Computed values

DFT-PBEsol run on Au₃Pt(100) surface in I4/mmm, #139, thickness t = 10.3 Å (remark: doubtful) finished: density of states within about 0.2 eV of the Fermi energy = 0.364 states/eV per atom
r²SCAN+SOC run on ReKBr₆ in R3̄, #148, Ru(Re), sublattice concentration 1/4 (remark: doubtful) finished: density of states within about 0.4 eV of the Fermi energy = 0.440 states/eV per atom, M_tot per cell = 8.593 μB, maximum spin magnetic moment on a single atom = 1.928 μB
DFT-PBEsol run on Ga₃InN₃As in Cm, #8 finished: B_0 = 121 GPa
MS-B86bl run on Mo₂CSi(112̄0) surface in P6̄m2, #187, thickness t = 7.4 Å (remark: doubtful: it includes the strain energy of another functional's geometry) finished: E_surf = 2.48 J/m²
DFT-PBEsol run on SnGe5Se3Te3 in Cm finished: mean nearest-neighbour (NN) distance of tellurium for a coordination number of 6 = 2.984 Å
DFT-r2SCAN run on Nb₅Ti₅Si₆ in Cm, #8, neutral Vac(Si) (site 1 of 4), 48 atoms per supercell, pure elements as reference finished: formation energy = 3.83 eV
TASK run on SrLiP(112̄0) surface in P6₃/mmc, #194, thickness t = 10.9 Å finished: EA = 0.73 eV
DFT-r2SCAN run on W₆NbTa in Cmmm, #65, neutral W(Ta), 32-atom simulation cell finished: mean outward displacement of first-shell atoms from the defect site = -0.019 Å, maximum atomic displacement in the host lattice = 0.020 Å
DFT (LDA) run on Ni₃Pt in R3̄m, #166 finished: magnetization M = 0.55 μB per atom; vs experiment: Ni0.75Pt0.25 (alloy): saturation moment per atom 0.44 μB
SevenNet-l3i5 (machine-learned potential) run on Sc4HfAl2 in R-3m finished: heat of formation = -0.26 eV atom⁻¹
DFT-PBEsol run on Ti₂Sc₂N₃ in P1̄, #2, O(N) (next to 4 Sc and 2 Ti), sublattice concentration 1/15 finished: density of states within about 0.4 eV of the Fermi energy = 0.401 states/eV per atom
vdW-DF2 run on Al₄CoGd₂Ge₂(001) surface in I4/mmm, #139, thickness t = 9.7 Å (remark: doubtful: it includes the strain energy of another functional's geometry) finished: E_surf = 0.74 J/m²